Relaxed structures from a DFT study of the aqueous cleavage of the Si-Si bond of Si(SiH3)2F-SiH3 (a cluster model of silicon) by water (helped by NH3); 3 further explicit waters

They can include metastable forms and fragments. Learned potentials proposed many of the starting structures.

The products' complex (1 F, 20 H, 1 N, 4 O and 4 Si atoms, singlet), relaxed in B3LYP-D4 in a continuum of water:
30
pbc="F F F"
F -2.16 -1.112 2.603
Si -0.991 -0.299 1.756
Si -1.627 1.974 1.909
Si 1.015 -0.728 2.95
Si 1.991 2.066 -0.536
O -0.954 -0.83 0.251
N 1.107 -1.924 -1.055
O 0.629 -0.35 -3.375
O -1.461 0.632 -1.909
O -2.532 -2.787 -0.709
H -2.921 2.232 1.218
H -1.765 2.41 3.327
H -0.593 2.837 1.274
H 1.865 0.493 3
H 1.81 -1.807 2.297
H 0.743 -1.143 4.354
H 2.456 3.035 0.486
H 0.837 2.635 -1.272
H 3.094 1.782 -1.487
H 1.584 0.807 0.129
H 0.308 -1.534 -0.459
H 0.978 -2.928 -1.213
H 2.005 -1.772 -0.587
H 1.094 -1.417 -1.967
H -0.124 0.097 -2.909
H 1.256 0.358 -3.586
H -1.327 1.564 -1.684
H -1.291 0.13 -1.059
H -1.976 -2.053 -0.336
H -3.049 -2.369 -1.413

An intermediate (1 F, 20 H, 1 N, 4 O and 4 Si atoms, singlet), relaxed in B3LYP-D4 in a continuum of water:
30
pbc="F F F"
F 0.561 1.766 1.134
Si 0.642 1.002 -1.011
Si 1.61 3.13 -1.157
Si -1.656 1.098 -0.565
Si 1.972 -0.534 0.144
O -1.383 -2.138 2.201
N -0.432 0.384 3.095
O -0.012 -2.278 -2.609
O 0.753 0.327 -2.616
O -1.683 -2.664 -0.476
H 0.677 4.194 -0.696
H 2.846 3.225 -0.331
H 2.004 3.483 -2.555
H -2.083 2.511 -0.36
H -2.057 0.338 0.646
H -2.473 0.567 -1.698
H 2.544 -1.581 -0.753
H 1.225 -1.244 1.213
H 3.123 0.157 0.785
H -0.835 -2.86 2.541
H -1.432 -2.295 1.225
H -1.221 0.884 3.517
H -0.764 -0.543 2.742
H 0.281 0.234 3.815
H 0.801 -2.798 -2.522
H 0.292 -1.337 -2.671
H 0.309 0.818 -3.324
H -0.022 0.964 2.293
H -2.534 -2.318 -0.783
H -1.054 -2.493 -1.223

The reactants' complex (1 F, 20 H, 1 N, 4 O and 4 Si atoms, singlet), relaxed in B3LYP-D4 in a continuum of water:
30
pbc="F F F"
F 0.26 -3.361 -1.911
Si 0.06 -1.948 -1.019
Si 1.542 -0.458 -2.075
Si 0.718 -2.587 1.146
Si -2.22 -1.456 -1.291
O -0.275 0.231 0.392
N -1.934 0.108 2.527
O 1.632 3.491 -0.359
O -0.89 2.562 -0.955
O 1.961 1.419 1.415
H 0.844 0.759 -2.562
H 2.632 -0.039 -1.157
H 2.166 -1.129 -3.25
H -0.401 -2.466 2.115
H 1.85 -1.755 1.631
H 1.164 -4.008 1.139
H -2.411 -0.107 -1.883
H -2.856 -2.448 -2.204
H -2.942 -1.508 0.007
H -0.564 1.026 -0.118
H -0.909 0.182 1.185
H -2.525 -0.725 2.487
H -2.562 0.912 2.595
H -1.418 0.062 3.409
H 2.254 3.386 -1.095
H 1.857 2.762 0.273
H -0.953 2.371 -1.903
H 0.008 2.958 -0.833
H 2.73 0.864 1.215
H 1.182 0.904 1.081

An intermediate (1 F, 20 H, 1 N, 4 O and 4 Si atoms, singlet), relaxed in B3LYP-D4 in a continuum of water:
30
pbc="F F F"
F 3.711 0.975 -0.177
Si 2.328 0.125 0.132
Si 2.386 -1.676 -1.392
Si 2.41 -0.364 2.436
Si -1.021 -1.949 0.659
O -2.21 -0.263 -1.912
N -1.217 1.569 1.439
O 1.086 1.17 -0.146
O -3.211 1.876 -0.521
O -0.01 1.218 -2.53
H 1.102 -1.819 -2.121
H 3.469 -1.457 -2.391
H 2.679 -2.938 -0.666
H 2.635 -1.815 2.652
H 1.155 0.049 3.112
H 3.542 0.377 3.063
H -0.971 -3.4 1.128
H -1.352 -1.336 2.025
H 0.488 -1.692 0.747
H -1.91 -0.893 -1.176
H -2.676 -0.814 -2.561
H -2.004 1.729 0.764
H -1.386 0.696 1.956
H -1.151 2.35 2.099
H -0.323 1.474 0.907
H 0.688 1.226 -1.071
H -2.977 1.092 -1.076
H -4.11 1.704 -0.203
H -0.318 2.102 -2.78
H -0.832 0.68 -2.396
